compound & symmetry & system & method & result \\
\hline
Mg$_4$Au$_2$In(10$\bar{1}$1) surface & R$\bar{3}$m & 11.9 Å film & DFT-PBEsol & density of electronic states g(E) within roughly 0.2 eV on either side of the Fermi level 0.434 states/eV per atom \\
LaAu4Ga3 & P4/mmm & - & hybrid DFT (HSE06) & density of electronic states g(E) within roughly 0.4 eV on either side of the Fermi level 0.372 states/eV per atom \\
SnGeIn$_4$Te$_8$ & C2/m & 2D sheet, 1 layer & r2SCAN+rVV10 & cleavage energy 0.30 J/m2 \\
Ta$_2$CoAl$_3$ & R$\bar{3}$m & Ta-site Ti, 1 in 8 & r2SCAN+SOC & substitution energy 0.06 eV \\